{"formula": "2H-AlN", "case": "lithium-titanium pair (Li_Al–Ti_Al), charge -2, spin 1/2, about Cs symmetry, nucleus: Al with 4 N at 1.83 to 1.90 Å, 2.95 Å from the atom with the most spin, mean of 2 alike", "xc": "HSE06 hybrid DFT", "remark": "the isotropic part lacks core polarization", "principal ²⁷Al hyperfine coupling of smallest magnitude [MHz]": 11.7, "principal ²⁷Al hyperfine coupling of second-largest magnitude [MHz]": 12.7, "principal ²⁷Al hyperfine coupling of largest magnitude [MHz]": 14.0}
{"formula": "θ-Al2O3", "case": "hafnium dopant on an aluminum site, charge 0, spin 1/2, on the Al site with 6 O at a mean 1.93 Å, about Cs symmetry, nucleus: Al with 4 O at 1.76 to 1.79 Å, 3.0 Å from the atom with the most spin, mean of 2 alike", "xc": "HSE06 hybrid DFT", "remark": "the isotropic part lacks core polarization", "principal ²⁷Al hyperfine coupling of smallest magnitude [MHz]": 6.21, "principal ²⁷Al hyperfine coupling of second-largest magnitude [MHz]": 7.09, "principal ²⁷Al hyperfine coupling of largest magnitude [MHz]": 23.4}